{"formula": "tetragonal Ir2CoZn(110) surface", "sg": "P4mm, tetragonal", "case": "5.7 Å film", "xc": "DFT-PBEsol", "average nearest-neighbor distance ⟨dNN⟩ [Å]": 2.514, "extent of the slab's atomic coordinates along the surface normal [Å]": 4.129, "minimum nearest-neighbour distance [Å]": 2.457}
{"formula": "rhombohedral K2HgGeI6", "sg": "R3, rhombohedral", "case": "Cd on the Hg site (Cd_Hg), 1 in 4", "xc": "DFT (r2SCAN)", "ΔE_sub [eV]": -0.86}
{"formula": "GdIrIn", "sg": "P31m", "case": "Pt substituting for Ir (next to 6 Gd and 3 In), 1 in 9", "xc": "DFT (r2SCAN)", "DOS within ~0.4 eV of EF [states/eV per atom]": 0.626, "spin polarization P close to the Fermi level [%]": 8.52, "net spin magnetisation per cell [μB]": 65.09, "largest single-site spin moment (m_max) [μB]": 7.135}
{"formula": "tetragonal Fe6CoPt2Ni", "sg": "P4mm, tetragonal", "xc": "DFT-PBEsol", "average volume per atom [A^3/atom]": 12.0}
{"formula": "cubic Ti3In", "sg": "Pm-3n, cubic", "case": "neutral vacancy on the In sublattice (V_In), 32-atom cell", "xc": "rev-vdW-DF2", "DOS within ~0.4 eV of EF [states/eV per atom]": 1.476}
{"formula": "monoclinic SrAg3Ga2(110) surface", "sg": "C2/m, monoclinic", "case": "8.2 Å film", "xc": "r2SCAN+D4", "workfunction [eV]": 3.28}
{"formula": "monoclinic ordered NiSe1.5S0.5", "sg": "C2/m, monoclinic", "case": "nanosheet, 2 layers", "xc": "HSE06+D3(BJ)", "remark": "doubtful", "workfunction [eV]": 5.04}
{"formula": "cubic Nb3Co", "sg": "Pm-3n, cubic", "xc": "DFT (LDA)", "average volume per atom [A^3/atom]": 15.5}
{"formula": "β-uranium disilicide(11-20) surface", "sg": "P6/mmm, hexagonal", "case": "6.0 Å film", "xc": "DFT (r2SCAN)", "DOS within ~0.2 eV of EF [states/eV per atom]": 0.659, "spin polarization P close to the Fermi level [%]": 52.25, "largest single-site spin moment (m_max) [μB]": 2.397}
{"formula": "Ag2TeI6", "sg": "P-31m", "case": "sheet, 2 layers", "xc": "PBEsol+D3(BJ)", "VBM depth below vacuum [eV]": 5.77}
{"formula": "bismuth selenobromide", "case": "neutral vacancy on the Br sublattice (V_Br) in a sheet, 36-atom cell", "xc": "hybrid DFT (HSE06)", "remark": "doubtful: differences from other cells or methods may come from unequal k-meshes, smearings or other settings", "largest single-site spin moment (m_max) [μB]": 0.100}
{"formula": "cubic KBaSb", "sg": "F-43m, cubic", "case": "Te on the Sb site (Te_Sb), 1 in 8", "xc": "PBEsol+D3(BJ)", "remark": "doubtful", "net spin magnetisation per cell [μB]": 0.245, "largest single-site spin moment (m_max) [μB]": 0.021}
{"formula": "cubic TaNi4Cu", "sg": "F-43m, cubic", "xc": "r2SCAN+rVV10", "DOS within ~0.4 eV of EF [states/eV per atom]": 0.680}
{"formula": "tetragonal K2PtH4(100) surface", "sg": "P42/mnm, tetragonal", "case": "11.1 Å film", "xc": "MS2", "remark": "doubtful: it includes the strain energy of another functional's geometry", "specific surface energy [J/m^2]": 0.23}
{"formula": "W2Mo", "sg": "I4/mmm", "case": "(001) surface, 9.4 Å film", "xc": "hybrid DFT (HSE06)", "DOS within ~0.2 eV of EF [states/eV per atom]": 0.841}
{"formula": "monoclinic SnGeB4O6F4", "sg": "Cm, monoclinic", "xc": "rev-vdW-DF2", "average volume per atom [A^3/atom]": 10.2}